Calculated properties

Compound, Space group, Case, Functional, Remark, Substitution energy [eV]
2H-silicon carbide, P6_3mc, "arsenic replacing carbon, (0001)-oriented, in-plane biaxial strain of +1.5%, 1 of 18 sites doped", GGA-PBE, -, 4.11
ZrCuSi2, P4/nmm, "Ge substituting for Si (8-fold site), 1 in 16", GGA-PBE, doubtful: it includes the strain energy of another functional's geometry, 0.07
Ga2Al2As3Bi, Pm, "P substituting for As (site 2 of 3), 1 in 12", GGA-PBE, -, -0.03
rhombohedral SnSi4C5, R3m, "boron replacing carbon (site 4 of 5), 1 in every 15 substituted", PET-OMAD-S (machine-learned potential), -, 1.50
orthorhombic HfTiGe2Si2, F222, "manganese replacing titanium, 1 in every 6 substituted", MACE-MPA-0 (machine-learned potential), -, 1.63
Mo2Se3Te, P3m1, "Sb substituting for Se (site 3 of 3), under -1.5% of biaxial strain in the (0001) plane, 1 in 12", DFT-LDA, doubtful: it includes the strain energy of another functional's geometry, 1.89
trigonal SnWS3Se, P3m1, "bromine replacing selenium, 1 in every 4 substituted", MACE-MPA-0+D3(BJ) (machine-learned potential), -, 0.43
trigonal tin silicide (SnSi5), P3m1, "magnesium replacing silicon (site 2 of 5), 1 in every 20 substituted", r2SCAN+rVV10, -, 1.51
trigonal NbSSe, P-3m1, "phosphorus replacing selenium, 1 in every 8 substituted", PBE+D3(BJ), -, 1.56
cubic rhenium monosilicide, P2_13, "manganese replacing rhenium, 1 in every 16 substituted", PET-OMat-S (machine-learned potential), -, -0.43
cinnabar-type mercury telluride, -, "iodine replacing tellurium, 1 in every 12 substituted", GGA-PBE, -, 0.04
monoclinic gold aluminum vanadium oxide (AuAlV2O7), C2, "molybdenum replacing vanadium, 1 in every 6 substituted", GGA-PBEsol, -, 2.16
trigonal B2AlAsSb2, P3m1, "selenium replacing antimony (4-fold site), 1 in every 8 substituted", MACE-MPA-0 (machine-learned potential), -, 0.19
tetragonal hafnium oxide, P4_2/nmc, "yttrium replacing hafnium, (001)-oriented, in-plane biaxial strain of +0.75%, 1 of 8 sites doped", MACE-MPA-0 (machine-learned potential), -, 1.99
trigonal NbWS3Se, P3m1, "chromium replacing niobium, 1 in every 4 substituted", PET-OMat-S (machine-learned potential), doubtful: it includes the strain energy of another functional's geometry, 0.81
trigonal gold copper antimonide (AuCuSb2), P-3m1, "platinum replacing copper, 1 in every 9 substituted", MACE-MPA-0 (machine-learned potential), -, -0.89
ullmannite-type PdSbS, P213, "Ge substituting for Sb, 1 in 8", r2SCAN meta-GGA, -, 0.15
willemite-II silicon nitride, -, "boron replacing silicon, 1 in every 12 substituted", WC, doubtful: it includes the strain energy of another functional's geometry, 2.39
trigonal W-Mo-Al compound WMoAl10, P312, "tin replacing aluminum (site 5 of 5), 1 in every 30 substituted", rSCAN, doubtful: it includes the strain energy of another functional's geometry, 1.35
InSbTe3, -, "arsenic replacing tellurium (next to 3 In and 3 Sb) in a sheet, 1 in every 12 substituted", r2SCAN meta-GGA, doubtful: it includes the strain energy of another functional's geometry, 0.93
InGa3Se3S, P3m1, "Cd substituting for In, 1 in 4", DFT-LDA, doubtful: it includes the strain energy of another functional's geometry, 0.90
tetragonal HgCdSTe, P-4m2, "arsenic replacing sulfur, 1 in every 8 substituted", r2SCAN meta-GGA, -, 1.46
trigonal Th-Ir-Ga compound ThIrGa, P31m, "copper replacing iridium (next to 3 Ga and 6 Th), 1 in every 9 substituted", r2SCAN+SOC, doubtful: it includes the strain energy of another functional's geometry, 1.55
monoclinic Ga2NbSbO8, Cm, "silicon replacing gallium (site 2 of 2), 1 in every 8 substituted", GGA-PBEsol, -, -1.21